Calculated properties

- Ru-capped CsCl-type NiAl(110) (thin melt-quenched cap), 34×10¹⁴ atoms/cm² in the layer, 2-sample average, 93 Å² lateral cell: r²SCAN (remark: a learned potential made the layer; the samples are probably one ordered structure) average Al–Ru bond length between deposited atoms and the substrate 2.79 Å, average Ni–Ru bond length between deposited atoms and the substrate 2.60 Å